{"compound": "lutetium scandium aluminum nitride LuSc2AlN4", "space_group": "R3m, rhombohedral", "method": "PET-OMAD-S (machine-learned potential)", "remark": "without LO-TO splitting", "highest zone-center phonon [cm-1]": 664}
{"compound": "GaAl2P2Sb", "space_group": "Imm2, orthorhombic", "method": "r2SCAN", "electron effective mass [m_e]": 0.21}
{"compound": "MgTlInZnF6", "space_group": "F-43m, cubic", "method": "LDA", "remark": "doubtful", "hole mass (harmonic mean over directions) [m_e]": 1.131}
{"compound": "B2 RhAl", "space_group": "Pm-3m, cubic", "method": "TM", "density of states within about 0.2 eV of the Fermi level [states/eV per atom]": 0.271, "mean Fermi velocity [10⁵ m/s]": 5.594, "Drude plasma energy (mean over directions) [eV]": 4.799, "resistivity times mean free path, ρλ (mean over directions) [10⁻¹⁶ Ω m²]": 17.66}
{"compound": "Tl3SbS3", "space_group": "R3m, rhombohedral", "method": "MS0", "formation energy [eV/atom]": -0.31}
{"compound": "HfZr2Se5S", "space_group": "Cm, monoclinic", "method": "HSE06+D3", "volume [Å³/atom]": 25.4}
{"compound": "Cd-Au-Ag compound Cd5AuAg2", "space_group": "Immm, orthorhombic", "method": "HSE12s", "density of states within about 0.4 eV of the Fermi level [states/eV per atom]": 0.234}
{"compound": "magnesium lanthanum mercury phosphide Mg2LaHgP3", "space_group": "P63/mmc, hexagonal", "system": "+2.4% [11-20] uniaxial strain, lateral dimensions fixed", "method": "PBEsol", "remark": "doubtful: differences from other cells or methods may come from unequal k-meshes, smearings or other settings; without LO-TO splitting", "highest zone-center phonon [cm-1]": 384}